When LaLiGa3 [I-4m2] is calculated with PET-MAD-S 1.6 (machine-learned potential), the formation energy is -0.63 eV per atom.